When rutile TiO2 with 2 Al for Ti and 1 O vacancy in 8 formula units (lowest arrangement found, (110) film clamped to the lattice of SnO2, space group P1) is calculated with r²SCAN+rVV10 (remark: not checked against measurements), the proportion of the valence band edge derived from oxygen states is 0.97, the Ti character of the CBM is 0.94 and the O character of the CBM is 0.05.

We ran r²SCAN+rVV10 on perovskite-phase SrTiO₃ with 1 titanium substituted for strontium and 1 strontium vacancy for every 8 formula units (lowest-energy configuration found, zero stress, space group P1) (remark: not checked against measurements; functionals give different space groups) and found that its proportion of the valence band edge derived from oxygen states is 0.97, its Ti character of the CBM is 0.88 and its O character of the CBM is 0.11.